single Mn atom on free-standing monolayer 1H-WSe2 with a single W vacancy by RPBE on r²SCAN+rVV10 geometries (remark: not checked against measurements; leaving the opening costs more) => cross-layer diffusion barrier from the global-minimum site 0.18 eV